First-principles data

When AgNS2 (Imm2) (under an applied pressure of 4 GPa) is calculated with r²SCAN+D3(BJ), the longest distance from Ag to its first shell of neighbours is 2.119 Å and the change in volume is -9.898 %.